Computed values

[PBE0-D3(BJ)//ωB97X-D3(BJ)] gas-phase dissociative electron attachment e⁻ + SbH2(NEtMe) → SbH(NEtMe)⁻ + H (remark: not checked against measurements): minimum energy thermochemically required for the reaction at 0 K = 1.44 eV
[r2SCAN meta-GGA] Si-terminated C54 TiSi2(010) with one adsorbed F atom per cell, cut with its top layer 0.72 Å above the next (Ti) layer, 163 Å² surface cell, with a the shortest axis and c the longest (remark: the bare face reconstructs in this cell): average interfacial Ti-F bond length (added atoms to substrate) = 1.79 Å
[transition-state theory on optB88-vdW//r2SCAN+rVV10] AlN(0001) with 0.75 ML NH2 + 0.25 ML NH3 on the surface Al atoms, Mo(C6H6)2 adsorbed, surface cell area 1.00 nm² (remark: not checked against measurements; a structure isn't fully relaxed; the polar slab has an unscreened field): activation energy for molecular desorption from the Arrhenius equation at 250 °C = 0.59 eV, log10 of the first-order rate constant for molecular desorption in s⁻¹ at 150 °C = 9.0, log10 of the first-order rate constant for molecular desorption in s⁻¹ at 250 °C = 10.4, log10 of the first-order rate constant for molecular desorption in s⁻¹ at 350 °C = 11.3, log10 of the first-order rate constant for molecular desorption in s⁻¹ at 450 °C = 11.9
[r2SCAN + spin-orbit coupling + Boltzmann transport with a constant mean free path] Pt2CuAl (P4/mmm, #123), cell and coordinates from the r²SCAN meta-GGA (remark: not checked against measurements): transverse Lorentz-force magnetoresistance Δρ/ρ (mean over three axes, B × MFP = 100 T nm) = 1.4 %, transverse Lorentz-force magnetoresistance Δρ/ρ (mean over three axes, B × MFP = 1000 T nm) = 56 %, orbital contribution to the longitudinal magnetoresistance at Bλ = 100 T nm, averaged over x, y and z = 0.64 %, orbital contribution to the longitudinal magnetoresistance at Bλ = 1000 T nm, averaged over x, y and z = 20 %
[r2SCAN+rVV10] β-ZrF4(100), ligand transfer F* + CCl4 → Cl* + CFCl3, which hands Cl to a top Zr atom (originally bonded to 6 F), 1.54 nm² cell (remark: this method missed its lab check on barriers): E(TS) − E(adsorbed state) = 0.51 eV, apparent activation barrier relative to the separated reactants = -0.07 eV, Ea,reverse relative to an intermediate = 0.24 eV, overall barrier height with desorption, max(Ej − Ei) for state j after state i = 0.57 eV
[rev-vdW-DF2] HBr adsorbed on Al-terminated Al3Ti(110) (remark: this method missed its lab check on binding energies): ΔG_ads (harmonic approximation, 200 °C, 10 Pa) = 0.71 eV, ΔG_ads (harmonic approximation, 300 °C, 10 Pa) = 0.91 eV, ΔG_ads (harmonic approximation, 400 °C, 10 Pa) = 1.11 eV
[r2SCAN meta-GGA] non-crystalline In–Ga–Zn oxide with [In]:[Ga]:[Zn] = 1:1:2, O atom (bonded to 1 Ga and 2 Zn; 2.40 Å from the defect) at interstitial H (charge +1; as a hydroxyl; nearest metals Ga at 2.4 Å, Zn at 2.6 Å, Zn at 2.8 Å, Ga at 2.8 Å and In at 3.0 Å) (remark: not checked against measurements; a learned potential made the glass; without the cell's charged background, about 0.2 eV higher per unit of positive charge; with the core hole its sign may differ): O 1s binding energy shift in the initial-state approximation, relative to the O mean in the pristine film = -0.45 eV, initial-state O 1s core-level shift (CLS) from the same atom's binding energy in the pristine structure = 0.13 eV
[B2GP-PLYP-D3(BJ)//ωB97X-D3(BJ)] gaseous SrS, name: strontium monosulfide (remark: not checked against measurements): vertical ionization energy = 6.63 eV, adiabatic ionization energy = 6.39 eV, electron affinity at the fixed neutral geometry = 1.04 eV, AEA = 1.14 eV, anion VDE = 1.15 eV
[r2SCAN+rVV10 on rescaled rev-vdW-DF2 geometries] outward migration of atomic sulfur at the aluminum-terminated (100) surface of RuAl, sulfur at 1.4 atoms per nm², moving from its lowest energy minimum at depths of 2.15 to 4.3 Å to its lowest at depths up to 2.15 Å (remark: not checked against measurements; the saddle leads to a state with a displaced host atom): overall electronic energy barrier (w/o ZPVE) = 0.94 eV
[HSE06 on r2SCAN geometries] amorphous InGaZnO4 of low density (5.53 g/cm³), O atom (bonded to 3 In and 1 Ga; 3.03 Å from the defect) at interstitial H (charge -1; as a hydroxyl; nearest metals Zn at 2.3 Å, In at 2.5 Å, In at 2.6 Å, In at 3.0 Å and Ga at 3.5 Å) (remark: such values missed their lab check; a learned potential made the glass; metals trap two of the electrons, and in HSE06 such forms are almost never as stable as charge +1; includes a lasting rearrangement of the glass): C_Q(¹⁷O) = -2.91 MHz
[r2SCAN+rVV10] originally adsorbate-free Si(100) with buckled dimer rows in p(2×2) order, with 1.7 HF nm⁻² added by adsorption, 1.18 nm² supercell: mean Bader charge per added fluorine atom bonded to 1 Si = -0.88 e, mean bonded F-Si interatomic distance, added F attached to 1 Si = 1.610 Å
[RPBE ΔSCF on r2SCAN+rVV10 geometries] Ru(0001)-(2×2) with 0.25 ML of O in hcp sites, C atom (bonded to H and 2 C) of intact adsorbed acetylacetone (enol), adsorbed at a surface density of 0.99 × 10¹⁴ per cm² (remark: its lab check passed, but had no case like this): C 1s core-level binding energy relative to EF (calibrated against one experimental peak) = 284.27 eV
[transition-state theory on optB88-vdW//r2SCAN+rVV10] amorphous MoO3 with 4.1 × 10¹⁴ OH/cm² (model of Mo native oxide), reaction O-H* + Ru(EtCp)(NC4H4) → O-Ru(EtCp)* + pyrrole (Ru(EtCp)(NC4H4) = (ethylcyclopentadienyl)(pyrrolyl)ruthenium), 1.46 nm² supercell, gas pressure 10 Pa (remark: r2SCAN+rVV10 missed its lab check on sticking probabilities; an upper limit; from a constrained structure, not a true saddle; one patch of a glass that a learned potential made; with estimated vibrations): lg(r_net / s⁻¹) per site, competing pathways excluded, T = 150 °C = 4.2, lg(r_net / s⁻¹) per site, competing pathways excluded, T = 250 °C = 4.2, lg(r_net / s⁻¹) per site, competing pathways excluded, T = 350 °C = 4.1, lg(r_net / s⁻¹) per site, competing pathways excluded, T = 450 °C = 4.1
[transition-state theory on rev-vdW-DF2//r2SCAN+rVV10 (no better than guessing on published processes)] clean TiN(100) versus amorphous SiO2 with a surface OH density of 4.1 per nm², initial uptake of (1-ethyl-1,4-cyclohexadiene)(ethylbenzene)ruthenium after the inhibitor trimethoxy(propyl)silane (100 Pa; a full layer wherever it stays), p_precursor = 10 Pa (remark: this method missed its lab check on sticking probabilities; first steps on ideal surfaces, not a film's selectivity; one patch of a glass that a learned potential made; the limits are for a further step that takes 1 s or no time; the reference surface relaxed to a lower form; the slab has a lower form; this approach missed its lab check on selectivity; uptake on SiO2 is rough; uptake on TiN(100) may be too low): lower limit of log10 of the uptake rate on TiN(100) over that on SiO2 at 150 °C = -10.2, lower limit of log10 of the uptake rate on TiN(100) over that on SiO2 at 250 °C = -8.2, lower limit of log10 of the uptake rate on TiN(100) over that on SiO2 at 350 °C = -6.7, log10 of the TiN(100)/SiO2 uptake rate ratio, upper limit, at 150 °C = -4.1, log10 of the TiN(100)/SiO2 uptake rate ratio, upper limit, at 250 °C = -0.4, log10 of the TiN(100)/SiO2 uptake rate ratio, upper limit, at 350 °C = 0.4
[transition-state theory on r2SCAN+rVV10] Si3N4 (amorphous, 4.3 F and 4.3 NH per nm² of surface), reaction N-H* + SiMe3(NMe2) → N-SiMe3* + HNMe2 (SiMe3(NMe2) = (dimethylamino)trimethylsilane), 1.16 nm² supercell, gas pressure 10 Pa (remark: not checked against measurements; its edge-sharing tetrahedra may be unusually reactive; one patch of a glass that a learned potential made; the slab has a lower form): EA (Arrhenius) for volatile product desorption at 250 °C = 0.34 eV, log₁₀ of the Arrhenius prefactor for desorption of the gaseous reaction product, in s⁻¹, at 250 °C = 15.9, common logarithm of k_des in s⁻¹ for the volatile product at 250 °C = 12.6
[LAK] IrIn3 (P4_2/mnm, #136), cell and coordinates from the r²SCAN meta-GGA: ballistic-limit conductance per cross-sectional area, current crossing the (001) plane = 0.162 ×10¹⁵ S/m², ballistic-limit conductance per cross-sectional area, current crossing the (100) plane = 0.139 ×10¹⁵ S/m², ballistic-limit conductance per cross-sectional area, current crossing the (110) plane = 0.134 ×10¹⁵ S/m², ballistic-limit conductance per cross-sectional area, current crossing the (101) plane = 0.144 ×10¹⁵ S/m², ballistic-limit conductance per cross-sectional area, current crossing the (111) plane = 0.143 ×10¹⁵ S/m²
[r2SCAN+rVV10] short-circuited Mo(110)/Hf0.5Zr0.5O2(001)/Mo(110) capacitor with a polar Pca2_1 film, 8 cation planes thick, ordered alloy, bcc Mo strained to fit the film, abrupt single-domain model, polarization counted from cubic fluorite, polarized from bottom to top, with one O vacancy between cation planes 1 and 2 from the bottom, on a site that is fourfold in the bulk, one per 79 Å², neutral cell (remark: not checked against measurements; the defect is spread over several sites): vacancy creation energy referred to O2 at 0 K, with no correction = 6.02 eV, defect-induced Bader electron gain of the bottom electrode's own atoms = 0.56, ΔNe (Bader, defect to top electrode's own atoms) = 0.05
[rev-vdW-DF2] S adatom on freestanding monolayer 2H-WS2 under 2% biaxial tensile strain (remark: not checked against measurements): binding energy of the free neutral atom to the sheet (positive if bound) = 1.99 eV
[r2SCAN+rVV10] polar Pca2₁ phase of ZrO2 with 25 cat.% Ti, stress-free, Zr24Ti8O64 SQS supercell, one configuration (remark: not checked against measurements): unit-cell parameter a = 5.311 Å, lattice constant b = 4.979 Å, unit-cell parameter c = 5.035 Å
[PBE0-D3(BJ)//ωB97X-D3(BJ)] reaction NHBr(g) + e⁻ → NBr⁺(g) + H⁻(g) + e⁻ (remark: not checked against measurements): minimum energy thermochemically required for the reaction at 0 K = 13.37 eV
[HSE06 ΔSCF on r2SCAN geometries] Ga-Zn-O in the amorphous phase (Ga:Zn at. ratio 1:2), random atom, defects: none (remark: not checked against measurements; a learned potential made the glass): O 1s core-level shift (CLS) from the mean O 1s BE of the defect-free film, maximum across 16 sites = 0.57 eV, 1σ of the O 1s CLS (N = 16 sites) = 0.40 eV, O 1s core-level shift (CLS) from the mean O 1s binding energy of the defect-free film, averaged over the 3 sites with 2 Ga and 2 Zn nearest neighbours = 0.23 eV, O 1s core-level shift (CLS) from the mean O 1s binding energy of the defect-free film, averaged over the 4 sites with 1 Ga and 2 Zn nearest neighbours = -0.48 eV, O 1s core-level shift (CLS) from the mean O 1s binding energy of the defect-free film, averaged over the 5 sites with 1 Ga and 3 Zn nearest neighbours = 0.33 eV, ΔEB(Zn 2p) relative to the Zn average in the defect-free film (mean of 4 sites) = 0.12 eV
[rev-vdW-DF2] AlH(acac) on Mo(110), acac: acetylacetonate (remark: this method missed its lab check; some starts fell apart, so it may be short-lived): formation energy (reference phases: Al(s), CH4(g), H2O(g), H2(g)) = 1.08 eV
[ωB97M-V//ωB97X-D3(BJ)] the gas-phase dissociative ionization e⁻ + YH2(NH2) → YH(NH2)⁺ + H + 2 e⁻ (remark: not checked against measurements): minimum energy thermochemically required for the reaction at 0 K = 8.86 eV
[DFT (PBEsol)] amorphous SiO2 with a surface OH density of 4.1 nm⁻², band of the Si-O stretch of OH bonded to Hf and Si (mixed with the motion of the slab's own bonds; one mode per cell) at the reacting site before the step O-H* + (O)2HfCl2* → (O)3HfCl* + HCl (earlier: HfCl4 binds at O-H and loses Cl as HCl, then the grafted group loses Cl as HCl to another O-H), 1.5 nm² surface cell (remark: not checked against measurements; one small patch, and a learned potential made the glass; rough, from few k-points): IR intensity per cell summed over both in-plane directions = 350 km/mol
[PBEsol ΔSCF on r2SCAN+rVV10 geometries] gaseous 2-dimethylaminoethanol (Hdmae), C atom (bonded to 2 H, N and C), molecule in isolation: C 1s XPS binding energy on the vacuum scale with single-line experimental calibration = 291.45 eV, C 1s binding energy shift relative to C bonded to 4 H in gas-phase CH4 = 0.61 eV
[ωB97M-V//ωB97X-D3(BJ)] gaseous TiCl2(NEtMe)⁺, rearranged, cation of: dichloro(ethylmethylamido)titanium: multiplicity of the electronic ground state = 1
[r2SCAN+rVV10 with HSE06 band edges] indium monophosphide, Ba substitutional on In (remark: not converged with the cell's size; this method missed its lab check): (0/1+) thermodynamic transition level above the valence band edge = 0.45 eV, (0/1+) thermodynamic transition level below the conduction band edge = 0.97 eV
[r2SCAN meta-GGA] MoSi2 (I4/mmm), Ge on Mo's site (remark: not checked against measurements; may not be converged with the cell's size): formation energy relative to the most stable Ge site in the extreme Mo-rich limit, where a native defect has zero formation energy = 9.13 eV, formation energy relative to the most stable Ge site in the extreme Si-rich limit, where a native defect has zero formation energy = 0.27 eV, ΔEf relative to the most stable Ge site (midpoint chemical potentials) = 4.70 eV
[ωB97M-V/SMD//B3LYP-D4] aqueous reaction in which water, with the aid of HF, breaks the Si-Br bond on post-halogen-etch silicon (modeled as the cluster Si(SiH3)3-Br), plus 3 explicit H2O, etchant conc. 1 M, proceeding associatively (remark: this method missed its lab check): Gibbs free energy of the reactant complex relative to the separated reactants at 25 °C = 28.2 kJ mol⁻¹, relative Gibbs energy of the intermediate adduct (25 °C, separated reactants taken as zero) = 24.5 kJ mol⁻¹, Gibbs free energy of the product complex relative to the separated reactants at 25 °C = 15.2 kJ mol⁻¹
[r2SCAN-D4//ωB97X-D3(BJ)] reactant complex for Al(CH3)3 + Si(NH2)4 → Al(NHSi(NH2)3)(CH3)2 + CH4 in the gas phase, singlet; second reactant: a molecular model of an amino group; surface modeled: silicon nitride (remark: not checked against measurements): H − H(separated reactants) at 298 K = -108.1 kJ mol⁻¹
[HSE06 + Boltzmann transport with a constant relaxation time] ullmannite-type PdSbTe, cell and coordinates from the r²SCAN meta-GGA (remark: the same calculation in r2SCAN missed its lab check on Hall coefficients for a constant mean free path; the mean Hall coefficient's sign depends on the scattering that is assumed): ordinary Hall coefficient for ωcτ ≪ 1 at 295 K (RH < 0 for electrons) = -2.11 ×10⁻¹⁰ m³/C
[HSE06 on r2SCAN+rVV10 geometries] Al0.67Sc0.33N (wurtzite), Ge content 18.8% of cation sites, compensating cation vacancies 6.25% of cation sites, zero stress, single Al20Sc16Ge9N48 SQS, lowest-energy unconstrained switching path found, 48 f.u. reversed: calculated VBM–CBM gap (at the transition state) = 3.50 eV